First-principles data

1. In4AlP2Sb3 [Imm2]: PBEsol (remark: without LO-TO splitting) top zone-centre optical mode 338 cm-1
2. CrMnIrSi [F-43m]: SevenNet-0 (machine-learned potential) (remark: without LO-TO splitting) top zone-centre optical mode 296 cm-1
3. V11Co [Immm]: MEAM (force field) (remark: without LO-TO splitting) top zone-centre optical mode 249 cm-1
4. Pd3Ni4 [R3m]: PBEsol (remark: without LO-TO splitting) top zone-centre optical mode 290 cm-1
5. NiSbTe [P213]: MACE-MPA-0 (machine-learned potential) (remark: without LO-TO splitting) top zone-centre optical mode 199 cm-1
6. IrPt2Sn4 [R-3m]: PET-OMat-S (machine-learned potential) (remark: without LO-TO splitting) top zone-centre optical mode 168 cm-1
7. KLiZnTe2 [C2/m]: PBEsol (remark: without LO-TO splitting) top zone-centre optical mode 360 cm-1
8. Ho2SbO2 [I4/mmm]: MACE-MPA-0 (machine-learned potential) (remark: without LO-TO splitting) top zone-centre optical mode 531 cm-1